crystal; symmetry; method; remark; mixing energy relative to Nb4Se3S3 and Ta4Se3S3 in the Pm structure [meV per atom]
Ta2Nb2Se3S3; Pm; WC; doubtful: it includes the strain energy of another functional's geometry; -3.982